Simulation summary

| Crystal | Case | Method | Remark | Result |
|---|---|---|---|---|
| otherwise hydrogen-covered silicon (001)-(2×1) surface with SB steps in the rebonded configuration | reaction Si2H6(g) → SiH3* + SiH3* (dissociative adsorption) at the two atoms of the upper terrace's last dimer (bare Si and bare Si), lateral cell area of 4.73 nm² | HSE06-D3(BJ)//r2SCAN+rVV10 with a ωB97M-V cluster correction | not checked against measurements | adsorption energy before reaction (negative if bound) -0.46 eV; E_rxn (product vs. separated reactants) -2.68 eV |
| CHC adlayer on the Ni/Si-terminated NiSi(111) surface | lateral cell area: 1.16 nm² | RPBE//rev-vdW-DF2 | not checked against measurements | adsorbate formation energy averaged over the layer, 0.9 nm⁻², with chemical potentials set by CH₄(g) and H₂(g) 3.65 eV |